DFT results

r2SCAN run on Zn8N3H8O2F11 (20-1) in P1 finished: γ_surf = 0.30 J m-2
r2SCAN run on hexagonal dinickel silicide (10-12), nonmagnetic calculation finished: γ_surf = 1.96 J m-2
r2SCAN run on Sn2InCuPt3Hf3 (121) in Imm2 finished: γ_surf = 1.80 J m-2
r2SCAN run on iridium germanide IrGe2 in Cmce, (210) facet finished: γ_surf = 1.22 J m-2
r2SCAN+rVV10 run on SnSbTe2I (0001) in P321 finished: γ_surf = 0.10 J m-2
r2SCAN+U+rVV10 run on bismuth iron oxide Bi3FeO7 in P21, (10-2) facet finished: γ_surf = 0.65 J m-2
r2SCAN run on intermetallic GdGa (111) in Cmcm finished: γ_surf = 1.09 J m-2
r2SCAN+U+rVV10 run on Mo9O23F8 (001) in P1 finished: γ_surf = 0.10 J m-2
r2SCAN run on bismuth orthoborate (211) in P213 (remark: perhaps lowered by a distortion) finished: γ_surf = 0.47 J m-2
r2SCAN+rVV10 run on Te7O6F30 (11-1) in P-1 finished: γ_surf = 0.15 J m-2
r2SCAN run on barium cadmium oxide Ba2Cd3O5 in Immm, (001) facet finished: γ_surf = 0.68 J m-2
r2SCAN run on thorium palladium boride Th2Pd6B in Fm-3m, (100) facet finished: γ_surf = 1.15 J m-2
r2SCAN run on samarium gold silicide SmAu2Si2 in I4/mmm, (101) facet finished: γ_surf = 1.17 J m-2
r2SCAN run on Sc2Fe2RuAl in C2/m, (001) surface finished: γ_surf = 2.00 J m-2
r2SCAN+rVV10 run on cesium tantalum tin antimonide Cs3Ta6Sn2Sb4 in C2/m, (001) facet finished: γ_surf = 0.12 J m-2
r2SCAN run on Nb5Si3 in I4/mcm, (102) surface finished: γ_surf = 2.55 J m-2
r2SCAN run on ordered LiMg0.5Zn0.5P (112) in I-42d (remark: may be polar) finished: γ_surf = 0.73 J m-2
r2SCAN run on CsCdIn2As3 in P42/mmc, (212) surface (remark: perhaps lowered by a distortion) finished: γ_surf = 0.36 J m-2
r2SCAN+rVV10 run on ordered NaIn0.5Ga0.5Te2 (310) in I-42m finished: γ_surf = 0.40 J m-2
r2SCAN+rVV10 run on lanthanum sesquioxide (11-20) in P63mc finished: γ_surf = 1.05 J m-2
r2SCAN run on potassium lutetium telluride KLuTe2 in R-3m, (10-14) facet finished: γ_surf = 0.30 J m-2
r2SCAN run on Ni2ZnGe3 in C2221, (111) surface, no spin finished: γ_surf = 1.16 J m-2
r2SCAN run on WScBaKO6 (110) in F-43m finished: γ_surf = 1.22 J m-2
r2SCAN+rVV10 run on K3TaTe4 in I-43m, (110) surface finished: γ_surf = 0.28 J m-2